DFT results

formula	space group	theory	electronic permittivity by independent particles on HSE06's bands	absorption coefficient at 248 nm on HSE06's bands [per μm]
Al4GeSiTe2	P3m1, No. 156	HSE06 with independent particles	9.54	159.50